[HSE06 ΔSCF on r2SCAN+rVV10 geometries] α-cristobalite SiO2(101) with 4.9 single silanols per nm², C atom (in C8H21HfO4; bonded to 2 H, O and C; C-O 1.42 Å, C-C 1.51 Å; one of 3 alike) of reacted Hf(OEt)4 (turned into C8H21HfO4 (with H from the slab, on O)), coverage 0.61 per nm² (remark: not checked against measurements; other products may be lower): core-level C 1s binding-energy shift (relative to C bonded to 2 H, O and C in gaseous Hf(OEt)4) = -0.47 eV
[r2SCAN ΔSCF on r2SCAN+rVV10 geometries] bare (001) surface of monoclinic HfO₂, C atom (in CH3O; bonded to 3 H and O) of reacted MeOH (split into CH3O (on Hf) and H (on O)), surface concentration Γ = 0.95 nm⁻² (remark: not checked against measurements; the surface is metastable, as it has a lower form; other products may be lower): C 1s binding energy shift relative to C bonded to 3 H and O in gas-phase methanol = -0.73 eV, initial-state part of the C 1s shift (relative to C bonded to 3 H and O in gaseous MeOH) = 0.76 eV, final-state (screening) part of the C 1s shift (relative to C bonded to 3 H and O in gaseous MeOH) = -1.49 eV